Relaxed structures from a DFT study of Hf at the coincidence interface of Mo(001) with TiN(001)

They can include metastable forms and reference structures, such as a clean host or a free molecule. Learned potentials proposed many of the starting structures, and made any amorphous part.

A periodic cell (HfMo73N36Ti36), relaxed in r2SCAN with the first 26 atoms held:
146
Lattice="6.3013 6.3013 0 -6.3013 6.3013 0 -0.3913 -0.3913 23.6406" pbc="T T T"
Ti 0.128 2.231 19.224
N -2.032 6.373 19.151
Ti 2.118 4.221 19.257
N -4.114 4.291 19.339
Ti 0.077 6.375 19.267
Ti -2.03 8.482 19.267
Ti 2.101 8.51 19.252
Ti 0.106 10.506 19.252
Ti -2.035 4.213 19.351
N 0.045 4.298 19.352
N 4.235 4.281 19.358
N 2.178 6.338 19.358
Ti -4.191 6.37 19.351
Ti 4.269 6.372 19.354
N 0.043 8.448 19.354
N -4.107 8.45 19.352
N 0.029 0.049 19.465
N -2.054 2.132 19.465
Mo -3.588 4.816 21.495
Mo -0.289 4.812 21.5
Mo 2.977 5.08 21.509
Mo -3.592 8.115 21.5
Mo -0.277 8.128 21.508
Mo -0.518 1.585 21.584
Mo 3.044 7.966 21.555
Mo -0.438 11.449 21.555
Mo 0.061 2.179 0.981
Mo -3.094 5.325 0.97
Mo 0.048 5.329 0.962
Mo 3.187 5.305 0.97
Mo -3.088 8.467 0.965
Mo 0.041 8.46 0.965
Mo 3.185 8.477 0.986
Mo 0.058 11.603 0.985
Mo 1.623 3.75 2.505
Mo -1.53 3.754 2.512
Mo -4.673 6.896 2.51
Mo -1.528 6.898 2.494
Mo 1.614 6.896 2.514
Mo -1.531 10.04 2.513
Mo 1.62 10.046 2.52
Mo 4.769 6.895 2.561
Mo 0.042 2.179 4.098
Mo -3.107 5.325 4.12
Mo 0.043 5.335 4.112
Mo 3.191 5.324 4.115
Mo -3.099 8.476 4.112
Mo 0.044 8.473 4.124
Mo 3.184 8.476 4.122
Mo 0.043 11.617 4.12
Mo -1.547 3.765 5.648
Mo 1.625 3.767 5.649
Mo -4.682 6.897 5.638
Mo -1.539 6.902 5.671
Mo 1.618 6.901 5.679
Mo 4.75 6.893 5.667
Mo -1.535 10.056 5.677
Mo 1.617 10.056 5.676
Mo 0.031 2.189 7.158
Mo 0.037 8.48 7.244
Mo -3.117 5.337 7.27
Mo 3.189 5.329 7.256
Mo 0.039 5.371 7.262
Mo -3.068 8.49 7.254
Mo 3.151 8.481 7.262
Mo 0.032 11.591 7.255
Mo -4.835 7.059 8.638
Mo -1.409 3.633 8.723
Mo 1.485 3.64 8.732
Mo 4.883 7.037 8.736
Mo -1.617 6.836 8.834
Mo -1.631 10.15 8.845
Mo 1.688 10.139 8.828
Mo 1.724 6.796 8.857
Mo 0.084 8.443 10.009
Mo 0.061 2.151 10.546
Mo -2.67 8.553 10.608
Mo -0.03 11.191 10.603
Mo 0.04 5.749 10.663
Mo 2.777 8.487 10.658
Hf -3.962 6.177 10.89
Mo -2.05 4.268 11.037
Mo 2.265 4.42 10.993
Mo 4.103 6.256 10.999
Ti 0.058 8.468 12.57
N 0.06 6.351 12.847
N -2.046 8.465 12.835
N 0.071 2.142 12.905
N 2.172 8.46 12.861
N 0.055 10.568 12.852
Ti 0.063 0.099 12.982
Ti -1.972 2.14 13.004
Ti 2.117 2.157 12.987
Ti -4.196 4.198 13.027
N -2.026 4.245 13.049
Ti 0.08 4.189 13.004
N 2.165 4.266 13.029
N -4.132 6.351 13.007
Ti -1.979 6.416 13.015
Ti 2.103 6.422 13.022
N 4.256 6.357 13.032
Ti -1.99 10.513 13.011
Ti -4.143 6.357 15.048
Ti -2.01 8.463 15.049
N 0.063 8.461 15.04
N -2.047 2.155 15.101
Ti 0.069 2.151 15.125
Ti -2.031 4.248 15.06
N -4.134 4.259 15.08
N 0.063 4.267 15.089
Ti 2.158 4.251 15.069
N 4.262 4.263 15.072
N -6.238 6.345 15.092
N -2.039 6.354 15.052
Ti 0.064 6.386 15.051
N 2.166 6.359 15.079
Ti 4.271 6.363 15.071
N -4.123 8.455 15.078
Ti 2.134 8.462 15.077
Ti 0.061 10.532 15.075
Ti 0.045 0.055 17.249
N 0.06 2.157 17.194
N -2.042 4.247 17.214
Ti -4.126 4.276 17.183
Ti 0.043 4.28 17.202
N 2.162 4.26 17.188
Ti 4.263 4.286 17.202
N -4.153 6.359 17.216
Ti -2.047 6.356 17.186
N 0.068 6.363 17.186
Ti 2.185 6.362 17.199
N 4.265 6.364 17.229
Ti -4.122 8.438 17.198
Ti 0.049 8.448 17.207
N -2.037 8.469 17.183
N 2.161 8.461 17.188
N 0.061 10.561 17.186
Ti -2.043 2.139 17.251
Mo -1.917 6.497 22.939
Mo 1.238 3.348 22.984
Mo -1.913 3.372 23.02
Mo -5.041 6.5 23.019
Mo 1.219 6.502 22.982
Mo -1.91 9.632 22.983
Mo 1.228 9.641 22.991
Mo 4.38 6.492 23.171

A slab (HfMo73N36Ti36), relaxed in r2SCAN with the first 26 atoms held:
146
Lattice="6.3013 6.3013 0 -6.3013 6.3013 0 0 0 35.49" pbc="T T F"
Ti 0.128 2.231 12.841
N -2.032 6.373 12.768
Ti 2.118 4.221 12.874
Ti 0.077 6.375 12.884
Ti -2.03 8.482 12.884
Ti 2.101 8.51 12.869
Ti 0.106 10.506 12.869
Ti -2.035 4.213 12.968
N -4.114 4.291 12.956
N 0.045 4.298 12.969
N 4.235 4.281 12.975
N 2.178 6.338 12.975
Ti -4.191 6.37 12.968
Ti 4.269 6.372 12.971
N 0.043 8.448 12.971
N -4.107 8.45 12.969
N 0.029 0.049 13.082
N -2.054 2.132 13.082
Mo -3.588 4.816 15.112
Mo -0.289 4.812 15.117
Mo 2.977 5.08 15.126
Mo -3.592 8.115 15.117
Mo -0.277 8.128 15.126
Mo -0.518 1.585 15.201
Mo 3.044 7.966 15.172
Mo -0.438 11.449 15.172
N 0.051 2.156 6.527
N -2.043 4.259 6.495
N 2.16 4.264 6.509
N -4.146 6.362 6.495
N 0.057 6.362 6.499
N 4.257 6.361 6.512
N -2.044 8.463 6.499
N 2.162 8.458 6.517
N 0.053 10.567 6.518
Ti 0.056 0.059 6.685
Ti -2.045 2.161 6.684
Ti 2.158 2.158 6.675
Ti -4.143 4.263 6.677
Ti 0.055 4.263 6.675
Ti 4.256 4.261 6.679
Ti -2.045 6.361 6.653
Ti 2.158 6.361 6.679
Ti 0.055 8.46 6.673
N -2.045 6.361 8.646
N 0.056 0.06 8.691
N -2.043 2.16 8.691
Ti 0.06 2.164 8.718
N 2.158 2.157 8.675
N -4.142 4.264 8.68
Ti -2.045 4.257 8.668
N 0.053 4.262 8.674
Ti 2.15 4.254 8.69
N 4.259 4.261 8.679
Ti -4.149 6.361 8.669
Ti 0.061 6.362 8.677
N 2.157 6.363 8.679
Ti 4.259 6.363 8.692
Ti -2.043 8.465 8.677
N 0.055 8.46 8.669
Ti 2.151 8.468 8.702
Ti 0.062 10.557 8.702
Ti 0.039 0.058 10.831
Ti -2.046 2.143 10.834
N 0.057 2.162 10.809
N -2.043 4.249 10.832
Ti -4.121 4.285 10.79
Ti 0.038 4.279 10.781
N 2.155 4.259 10.808
Ti 4.254 4.294 10.809
Ti -2.058 6.348 10.799
N -4.156 6.362 10.831
N 0.064 6.363 10.811
Ti 2.19 6.358 10.807
Ti -4.126 8.443 10.781
N -2.042 8.471 10.811
Ti 0.046 8.452 10.769
N 2.158 8.463 10.813
N 0.058 10.563 10.813
N 4.263 6.367 10.853
Mo 1.243 3.346 16.612
Mo -1.909 3.366 16.648
Mo -1.914 6.491 16.562
Mo 1.223 6.498 16.609
Mo -1.906 9.628 16.609
Mo 1.233 9.637 16.622
Mo -5.04 6.496 16.651
Mo 4.382 6.487 16.802
Mo -3.48 4.925 18.234
Mo -0.338 4.929 18.232
Mo 2.801 4.906 18.233
Mo -3.475 8.068 18.231
Mo -0.344 8.061 18.227
Mo -0.325 1.778 18.257
Mo 2.796 8.078 18.255
Mo -0.327 11.202 18.251
Mo 1.24 3.344 19.791
Mo -1.913 3.351 19.797
Mo -5.055 6.492 19.799
Mo -1.911 6.495 19.767
Mo 1.232 6.492 19.79
Mo 4.388 6.494 19.848
Mo -1.914 9.637 19.787
Mo 1.239 9.642 19.801
Mo -0.337 1.769 21.391
Mo -3.485 4.917 21.382
Mo -0.337 4.92 21.388
Mo 2.814 4.917 21.384
Mo -3.482 8.068 21.383
Mo -0.338 8.068 21.375
Mo 2.813 8.069 21.404
Mo -0.336 11.218 21.395
Mo -1.913 3.339 22.942
Mo 1.241 3.346 22.943
Mo -5.063 6.49 22.945
Mo -1.908 6.492 22.949
Mo 1.244 6.499 22.963
Mo 4.388 6.496 22.959
Mo -1.907 9.646 22.953
Mo 1.244 9.638 22.965
Mo -0.352 1.769 24.522
Mo -3.482 4.909 24.525
Mo -0.342 4.929 24.534
Mo 2.818 4.926 24.522
Mo -3.456 8.068 24.53
Mo -0.331 8.068 24.506
Mo -0.34 11.209 24.535
Mo 2.807 8.069 24.581
Mo 1.254 3.345 26.067
Mo -1.902 3.361 26.106
Mo -5.047 6.492 26.067
Mo -1.897 6.512 26.15
Mo 1.221 6.488 26.143
Mo 4.399 6.476 26.108
Mo -1.895 9.625 26.147
Mo 1.22 9.651 26.145
Mo -0.377 8.065 27.501
Mo -0.253 1.771 27.632
Mo -0.276 4.809 27.605
Mo 2.746 4.846 27.582
Mo -3.55 4.983 27.581
Mo -0.275 11.338 27.607
Mo -3.575 8.069 27.656
Hf 2.909 8.068 27.865
Mo 1.224 3.365 28.99
Mo -5.075 6.473 28.988

A slab (HfMo73N36Ti36), relaxed in r2SCAN with the first 26 atoms held:
146
Lattice="6.3013 6.3013 0 -6.3013 6.3013 0 0 0 35.49" pbc="T T F"
Ti 0.128 2.231 12.841
N -2.032 6.373 12.768
Ti 2.118 4.221 12.874
Ti 0.077 6.375 12.884
Ti -2.03 8.482 12.884
Ti 2.101 8.51 12.869
Ti 0.106 10.506 12.869
Ti -2.035 4.213 12.968
N -4.114 4.291 12.956
N 0.045 4.298 12.969
N 4.235 4.281 12.975
N 2.178 6.338 12.975
Ti -4.191 6.37 12.968
Ti 4.269 6.372 12.971
N 0.043 8.448 12.971
N -4.107 8.45 12.969
N 0.029 0.049 13.082
N -2.054 2.132 13.082
Mo -3.588 4.816 15.112
Mo -0.289 4.812 15.117
Mo 2.977 5.08 15.126
Mo -3.592 8.115 15.117
Mo -0.277 8.128 15.126
Mo -0.518 1.585 15.201
Mo 3.044 7.966 15.172
Mo -0.438 11.449 15.172
N 0.052 2.156 6.526
N -2.043 4.259 6.495
N 2.16 4.264 6.509
N -4.146 6.362 6.495
N 0.057 6.362 6.499
N 4.257 6.362 6.512
N -2.044 8.463 6.498
N 2.162 8.458 6.517
N 0.053 10.567 6.518
Ti 0.056 0.06 6.684
Ti -2.044 2.161 6.684
Ti 2.158 2.159 6.675
Ti -4.143 4.262 6.677
Ti 0.055 4.263 6.675
Ti 4.256 4.261 6.678
Ti -2.045 6.361 6.652
Ti 2.158 6.36 6.679
Ti 0.056 8.46 6.673
N -2.045 6.361 8.646
N 0.056 0.061 8.691
N -2.043 2.16 8.691
Ti 0.06 2.164 8.718
N 2.158 2.157 8.674
N -4.142 4.264 8.68
Ti -2.045 4.257 8.668
N 0.053 4.263 8.674
Ti 2.15 4.254 8.69
N 4.259 4.261 8.678
Ti -4.149 6.361 8.668
Ti 0.061 6.362 8.676
N 2.157 6.363 8.679
Ti 4.259 6.363 8.691
Ti -2.043 8.465 8.676
N 0.055 8.46 8.669
Ti 2.152 8.468 8.702
Ti 0.062 10.557 8.701
Ti 0.04 0.058 10.832
Ti -2.046 2.144 10.833
N 0.057 2.162 10.809
N -2.043 4.249 10.831
Ti -4.121 4.285 10.791
Ti 0.038 4.279 10.782
N 2.155 4.259 10.807
Ti 4.254 4.294 10.809
Ti -2.057 6.348 10.799
N -4.156 6.362 10.831
N 0.064 6.363 10.81
Ti 2.19 6.358 10.807
Ti -4.126 8.443 10.781
N -2.042 8.47 10.811
Ti 0.047 8.452 10.769
N 2.158 8.463 10.813
N 0.058 10.563 10.813
N 4.263 6.367 10.853
Mo 1.241 3.348 16.612
Mo -5.039 6.497 16.649
Mo -1.913 6.491 16.563
Mo 1.224 6.499 16.612
Mo -1.907 9.628 16.608
Mo 1.231 9.638 16.622
Mo -1.91 3.366 16.652
Mo 4.383 6.487 16.803
Mo -3.481 4.924 18.234
Mo -0.339 4.931 18.228
Mo 2.801 4.907 18.232
Mo -3.476 8.067 18.234
Mo -0.344 8.062 18.227
Mo 2.795 8.079 18.248
Mo -0.326 1.779 18.258
Mo -0.327 11.202 18.255
Mo 1.239 3.344 19.79
Mo -1.913 3.353 19.804
Mo -5.057 6.492 19.797
Mo -1.914 6.495 19.767
Mo 1.23 6.492 19.794
Mo 4.39 6.492 19.848
Mo -1.914 9.638 19.784
Mo 1.237 9.645 19.801
Mo -0.337 1.768 21.392
Mo -3.49 4.92 21.384
Mo -0.341 4.921 21.377
Mo 2.811 4.916 21.38
Mo -3.488 8.066 21.392
Mo -0.343 8.07 21.373
Mo 2.813 8.07 21.39
Mo -0.336 11.217 21.404
Mo 1.237 3.346 22.94
Mo -5.065 6.493 22.945
Mo -1.917 6.491 22.95
Mo -1.91 9.646 22.941
Mo -1.918 3.34 22.962
Mo 1.238 6.5 22.967
Mo 4.393 6.491 22.961
Mo 1.232 9.649 22.968
Mo -0.356 1.769 24.526
Mo -3.486 4.903 24.538
Mo -0.35 4.935 24.519
Mo 2.811 4.928 24.512
Mo -3.478 8.059 24.537
Mo -0.332 8.071 24.5
Mo 2.799 8.071 24.524
Mo -0.34 11.203 24.579
Mo -1.931 3.336 26.147
Mo 1.23 3.356 26.06
Mo -5.066 6.49 26.091
Mo -1.895 6.498 26.139
Mo 4.358 6.522 26.112
Mo -1.904 9.634 26.11
Mo 1.224 6.506 26.152
Mo 1.246 9.611 26.156
Mo 2.968 8.036 27.531
Mo -0.404 8.058 27.492
Mo -0.306 4.825 27.592
Mo 2.697 4.875 27.569
Mo -3.596 5.061 27.61
Mo -0.221 1.77 27.653
Mo -3.528 8.114 27.667
Hf -0.383 11.235 27.916
Mo 1.207 3.429 28.988
Mo -4.845 6.656 29.062

A slab (HfMo73N36Ti36), relaxed in r2SCAN with the first 26 atoms held:
146
Lattice="6.3013 6.3013 0 -6.3013 6.3013 0 0 0 35.49" pbc="T T F"
Ti 0.128 2.231 12.841
N -2.032 6.373 12.768
Ti 2.118 4.221 12.874
Ti 0.077 6.375 12.884
Ti -2.03 8.482 12.884
Ti 2.101 8.51 12.869
Ti 0.106 10.506 12.869
Ti -2.035 4.213 12.968
N -4.114 4.291 12.956
N 0.045 4.298 12.969
N 4.235 4.281 12.975
N 2.178 6.338 12.975
Ti -4.191 6.37 12.968
Ti 4.269 6.372 12.971
N 0.043 8.448 12.971
N -4.107 8.45 12.969
N 0.029 0.049 13.082
N -2.054 2.132 13.082
Mo -3.588 4.816 15.112
Mo -0.289 4.812 15.117
Mo 2.977 5.08 15.126
Mo -3.592 8.115 15.117
Mo -0.277 8.128 15.126
Mo -0.518 1.585 15.201
Mo 3.044 7.966 15.172
Mo -0.438 11.449 15.172
N 0.052 2.156 6.526
N -2.043 4.259 6.495
N 2.16 4.264 6.509
N -4.146 6.362 6.495
N 0.057 6.362 6.499
N 4.257 6.361 6.512
N -2.044 8.463 6.498
N 2.162 8.458 6.517
N 0.053 10.567 6.517
Ti 0.056 0.059 6.684
Ti -2.045 2.161 6.684
Ti 2.158 2.158 6.675
Ti -4.143 4.263 6.677
Ti 0.055 4.262 6.675
Ti 4.256 4.261 6.679
Ti -2.044 6.361 6.652
Ti 2.158 6.36 6.679
Ti 0.055 8.46 6.673
N -2.045 6.361 8.646
N 0.056 0.06 8.691
N -2.043 2.16 8.691
Ti 0.06 2.164 8.718
N 2.158 2.157 8.674
N -4.142 4.264 8.68
Ti -2.045 4.257 8.668
N 0.053 4.262 8.674
Ti 2.15 4.254 8.69
N 4.258 4.261 8.679
Ti -4.149 6.361 8.668
Ti 0.061 6.362 8.676
N 2.157 6.363 8.679
Ti 4.259 6.363 8.691
Ti -2.043 8.465 8.676
N 0.055 8.46 8.669
Ti 2.152 8.468 8.702
Ti 0.062 10.557 8.701
Ti 0.039 0.058 10.831
Ti -2.046 2.143 10.833
N 0.057 2.162 10.809
N -2.043 4.249 10.832
Ti -4.121 4.285 10.791
Ti 0.038 4.279 10.782
N 2.155 4.259 10.808
Ti 4.254 4.294 10.809
Ti -2.057 6.348 10.799
N -4.156 6.362 10.831
N 0.064 6.363 10.81
Ti 2.19 6.358 10.807
Ti -4.126 8.443 10.782
N -2.042 8.47 10.811
Ti 0.046 8.452 10.769
N 2.158 8.463 10.813
N 0.058 10.563 10.813
N 4.263 6.367 10.853
Mo 1.243 3.347 16.611
Mo -1.908 3.366 16.65
Mo -5.038 6.496 16.65
Mo -1.912 6.492 16.563
Mo 1.225 6.498 16.612
Mo -1.906 9.628 16.61
Mo 1.233 9.637 16.624
Mo 4.384 6.487 16.803
Mo -3.481 4.925 18.235
Mo -0.338 4.931 18.229
Mo 2.801 4.906 18.235
Mo -3.474 8.068 18.231
Mo -0.343 8.061 18.227
Mo 2.795 8.078 18.246
Mo -0.327 11.201 18.249
Mo -0.325 1.779 18.263
Mo 1.24 3.344 19.789
Mo -1.911 3.352 19.8
Mo -5.055 6.493 19.797
Mo -1.912 6.495 19.769
Mo 1.232 6.491 19.794
Mo 4.39 6.493 19.85
Mo -1.914 9.637 19.788
Mo 1.238 9.644 19.803
Mo -0.337 1.769 21.407
Mo -3.487 4.919 21.386
Mo -0.337 4.917 21.38
Mo 2.811 4.915 21.39
Mo -3.491 8.068 21.381
Mo -0.342 8.067 21.373
Mo 2.813 8.069 21.381
Mo -0.336 11.219 21.389
Mo 1.234 3.344 22.937
Mo -5.067 6.494 22.939
Mo -1.914 6.494 22.949
Mo -1.911 3.34 22.952
Mo 1.239 6.494 22.971
Mo 4.392 6.495 22.966
Mo -1.915 9.644 22.953
Mo 1.237 9.644 22.974
Mo -3.487 4.908 24.535
Mo -0.343 4.931 24.529
Mo 2.812 4.926 24.532
Mo -3.469 8.067 24.526
Mo -0.327 8.068 24.503
Mo 2.812 8.069 24.5
Mo -0.341 11.208 24.528
Mo -0.357 1.769 24.572
Mo -1.941 3.354 26.125
Mo 1.237 3.354 26.079
Mo -5.065 6.483 26.079
Mo -1.889 6.506 26.125
Mo 4.359 6.482 26.126
Mo -1.886 9.629 26.122
Mo 1.232 6.516 26.16
Mo 1.233 9.622 26.163
Mo -0.516 8.067 27.529
Mo 2.823 8.071 27.486
Mo -0.189 4.846 27.598
Mo 2.802 4.832 27.62
Mo -3.495 4.995 27.622
Mo -0.188 11.297 27.601
Mo -3.589 8.068 27.671
Hf -0.383 1.768 27.906
Mo 1.447 3.495 29.049
Mo -4.851 6.339 29.048

A slab (HfMo74N36Ti36), relaxed in r2SCAN with the first 26 atoms held:
147
Lattice="6.3013 6.3013 0 -6.3013 6.3013 0 0 0 35.49" pbc="T T F"
Ti 0.128 2.231 12.841
N -2.032 6.373 12.768
Ti 2.118 4.221 12.874
Ti 0.077 6.375 12.884
Ti -2.03 8.482 12.884
Ti 2.101 8.51 12.869
Ti 0.106 10.506 12.869
Ti -2.035 4.213 12.968
N -4.114 4.291 12.956
N 0.045 4.298 12.969
N 4.235 4.281 12.975
N 2.178 6.338 12.975
Ti -4.191 6.37 12.968
Ti 4.269 6.372 12.971
N 0.043 8.448 12.971
N -4.107 8.45 12.969
N 0.029 0.049 13.082
N -2.054 2.132 13.082
Mo -3.588 4.816 15.112
Mo -0.289 4.812 15.117
Mo 2.977 5.08 15.126
Mo -3.592 8.115 15.117
Mo -0.277 8.128 15.126
Mo -0.518 1.585 15.201
Mo 3.044 7.966 15.172
Mo -0.438 11.449 15.172
Hf 0.038 2.141 4.598
N -2.06 4.276 6.517
N 2.177 4.281 6.53
N -4.13 6.345 6.517
N 4.241 6.345 6.533
N 0.057 6.373 6.492
N -2.033 8.463 6.492
N 2.146 8.458 6.509
N 0.053 10.552 6.508
Ti -2.139 2.156 6.606
N 0.053 2.157 6.558
Ti 0.056 4.353 6.605
Ti -6.251 6.265 6.606
Ti -4.054 8.461 6.605
Ti -4.139 4.267 6.677
Ti 4.248 4.263 6.681
Ti -2.05 6.356 6.656
Ti 2.161 6.353 6.681
Ti 0.055 8.46 6.674
Ti 0.055 2.159 8.606
N -2.047 6.358 8.649
N 0.056 0.059 8.689
N -2.045 2.16 8.689
N 2.156 2.158 8.671
Ti -2.032 4.242 8.674
Ti 2.138 4.241 8.695
N -4.141 4.265 8.68
N 0.054 4.261 8.671
N 4.257 4.262 8.681
Ti -4.163 6.374 8.675
Ti 0.059 6.354 8.679
N 2.158 6.361 8.681
Ti 4.272 6.377 8.697
Ti -2.052 8.464 8.679
N 0.056 8.461 8.669
Ti 2.164 8.466 8.702
Ti 0.06 10.569 8.701
N 0.057 2.162 10.79
N -2.045 4.25 10.83
Ti -4.122 4.283 10.79
Ti 0.038 4.269 10.796
N 2.157 4.26 10.807
Ti 4.255 4.294 10.809
Ti -2.057 6.349 10.799
N -4.155 6.361 10.83
N 0.064 6.359 10.807
Ti 2.19 6.359 10.808
Ti -4.136 8.443 10.795
N -2.047 8.471 10.807
Ti 0.047 8.452 10.766
N 2.162 8.463 10.81
N 0.058 10.566 10.809
Ti 0.039 0.068 10.854
Ti -2.036 2.142 10.854
N 4.263 6.367 10.853
Mo 1.241 3.346 16.615
Mo -1.914 6.49 16.565
Mo 1.223 6.498 16.614
Mo -1.908 9.627 16.611
Mo 1.231 9.637 16.625
Mo -1.911 3.364 16.653
Mo -5.041 6.495 16.653
Mo 4.381 6.485 16.806
Mo -3.482 4.923 18.234
Mo -0.34 4.93 18.23
Mo 2.8 4.905 18.232
Mo -3.476 8.066 18.232
Mo -0.345 8.06 18.228
Mo 2.793 8.077 18.247
Mo -0.327 1.778 18.258
Mo -0.329 11.2 18.251
Mo 1.237 3.342 19.794
Mo -1.913 3.35 19.804
Mo -5.057 6.491 19.801
Mo -1.915 6.493 19.77
Mo 1.229 6.49 19.797
Mo -1.917 9.635 19.789
Mo 1.235 9.642 19.808
Mo 4.388 6.491 19.854
Mo -0.338 1.768 21.393
Mo -3.489 4.917 21.382
Mo -0.339 4.918 21.381
Mo 2.809 4.915 21.384
Mo -3.488 8.067 21.384
Mo -0.343 8.066 21.376
Mo 2.812 8.068 21.385
Mo -0.338 11.216 21.391
Mo 1.235 3.343 22.944
Mo -5.067 6.49 22.945
Mo -1.917 3.34 22.96
Mo -1.914 6.491 22.951
Mo 1.236 6.495 22.978
Mo 4.385 6.491 22.976
Mo -1.915 9.643 22.955
Mo 1.235 9.639 22.98
Mo -0.361 1.767 24.529
Mo -3.487 4.901 24.529
Mo -0.344 4.934 24.528
Mo 2.811 4.929 24.526
Mo -3.467 8.065 24.529
Mo -0.331 8.066 24.511
Mo 2.799 8.067 24.513
Mo -0.342 11.201 24.528
Mo -1.937 3.332 26.144
Mo 1.236 3.352 26.067
Mo -5.066 6.48 26.067
Mo -1.896 6.501 26.14
Mo 4.363 6.501 26.145
Mo -1.893 9.632 26.138
Mo 1.234 6.509 26.178
Mo 1.235 9.625 26.18
Mo -0.47 8.066 27.527
Mo 2.928 8.066 27.525
Mo -0.273 4.827 27.594
Mo 2.739 4.814 27.596
Mo -3.558 5.01 27.596
Mo -3.576 8.065 27.649
Mo -0.271 11.314 27.597
Mo -0.251 1.769 27.65
Mo 1.233 3.357 28.994
Mo -5.066 6.478 28.992

A slab (HfMo74N36Ti36, net moment 1.7 μB), relaxed in r2SCAN with the first 26 atoms held:
147
Lattice="6.3013 6.3013 0 -6.3013 6.3013 0 0 0 35.49" pbc="T T F"
Ti 0.128 2.231 12.841
N -2.032 6.373 12.768
Ti 2.118 4.221 12.874
Ti 0.077 6.375 12.884
Ti -2.03 8.482 12.884
Ti 2.101 8.51 12.869
Ti 0.106 10.506 12.869
Ti -2.035 4.213 12.968
N -4.114 4.291 12.956
N 0.045 4.298 12.969
N 4.235 4.281 12.975
N 2.178 6.338 12.975
Ti -4.191 6.37 12.968
Ti 4.269 6.372 12.971
N 0.043 8.448 12.971
N -4.107 8.45 12.969
N 0.029 0.049 13.082
N -2.054 2.132 13.082
Mo -3.588 4.816 15.112
Mo -0.289 4.812 15.117
Mo 2.977 5.08 15.126
Mo -3.592 8.115 15.117
Mo -0.277 8.128 15.126
Mo -0.518 1.585 15.201
Mo 3.044 7.966 15.172
Mo -0.438 11.449 15.172
Hf 0.045 2.149 4.534
N 0.054 2.158 6.529
N -2.061 4.277 6.519
N 2.177 4.281 6.532
N -4.129 6.344 6.519
N 4.24 6.344 6.534
N 0.057 6.37 6.498
N -2.035 8.463 6.499
N 2.15 8.458 6.515
N 0.053 10.555 6.515
Ti -2.123 2.156 6.617
Ti 0.054 4.337 6.614
Ti -6.25 6.281 6.617
Ti -4.07 8.46 6.615
Ti -4.138 4.267 6.682
Ti 4.248 4.264 6.684
Ti -2.05 6.356 6.66
Ti 2.161 6.352 6.685
Ti 0.055 8.46 6.682
Ti 0.054 2.159 8.59
N 0.056 0.058 8.685
N -2.045 2.16 8.684
N 2.157 2.158 8.666
Ti -2.033 4.244 8.672
Ti 2.139 4.242 8.693
N -4.141 4.265 8.683
N 0.054 4.262 8.666
N 4.256 4.262 8.684
Ti -4.162 6.373 8.672
N -2.047 6.359 8.652
Ti 0.059 6.359 8.684
N 2.158 6.361 8.684
Ti 4.272 6.376 8.694
Ti -2.047 8.464 8.684
N 0.057 8.462 8.674
Ti 2.16 8.466 8.709
Ti 0.06 10.565 8.708
N 0.057 2.162 10.782
N -2.044 4.249 10.831
Ti -4.121 4.284 10.792
Ti 0.038 4.268 10.798
N 2.156 4.26 10.808
Ti 4.255 4.295 10.811
Ti -2.057 6.348 10.799
N -4.156 6.361 10.831
N 0.065 6.358 10.809
Ti 2.191 6.358 10.81
Ti -4.138 8.443 10.796
N -2.047 8.471 10.81
Ti 0.046 8.452 10.766
N 2.162 8.463 10.812
N 0.058 10.567 10.811
Ti 0.039 0.07 10.855
Ti -2.034 2.142 10.856
N 4.263 6.367 10.853
Mo 1.241 3.347 16.615
Mo -1.914 6.49 16.564
Mo 1.223 6.498 16.614
Mo -1.907 9.628 16.611
Mo 1.232 9.637 16.625
Mo -1.91 3.364 16.653
Mo -5.041 6.495 16.653
Mo 4.382 6.486 16.806
Mo -3.481 4.924 18.234
Mo -0.339 4.931 18.23
Mo 2.801 4.906 18.232
Mo -3.475 8.067 18.232
Mo -0.344 8.061 18.228
Mo 2.794 8.078 18.247
Mo -0.325 1.779 18.258
Mo -0.328 11.201 18.251
Mo 1.239 3.343 19.794
Mo -1.912 3.352 19.804
Mo -5.055 6.492 19.8
Mo -1.913 6.494 19.77
Mo 1.23 6.491 19.797
Mo -1.916 9.636 19.789
Mo 1.237 9.643 19.807
Mo 4.39 6.492 19.854
Mo -0.336 1.769 21.393
Mo -3.487 4.918 21.382
Mo -0.337 4.92 21.38
Mo 2.811 4.916 21.384
Mo -3.486 8.068 21.384
Mo -0.341 8.067 21.375
Mo 2.814 8.07 21.384
Mo -0.336 11.217 21.391
Mo 1.238 3.345 22.943
Mo -5.064 6.492 22.945
Mo -1.914 3.342 22.96
Mo -1.912 6.493 22.951
Mo 1.239 6.496 22.977
Mo 4.388 6.493 22.976
Mo -1.912 9.644 22.955
Mo 1.238 9.641 22.98
Mo -0.358 1.769 24.529
Mo -3.484 4.903 24.529
Mo -0.341 4.936 24.527
Mo 2.814 4.932 24.525
Mo -3.464 8.067 24.529
Mo -0.328 8.068 24.511
Mo 2.802 8.069 24.512
Mo -0.34 11.203 24.528
Mo -1.934 3.334 26.143
Mo 1.239 3.354 26.066
Mo -5.063 6.482 26.066
Mo -1.893 6.503 26.14
Mo 4.366 6.503 26.144
Mo -1.89 9.634 26.138
Mo 1.237 6.511 26.177
Mo 1.238 9.627 26.179
Mo -0.466 8.068 27.526
Mo 2.93 8.069 27.525
Mo -0.247 1.772 27.649
Mo -0.27 4.829 27.594
Mo 2.743 4.816 27.595
Mo -3.554 5.013 27.596
Mo -3.573 8.068 27.648
Mo -0.269 11.317 27.596
Mo 1.236 3.36 28.992
Mo -5.062 6.479 28.99
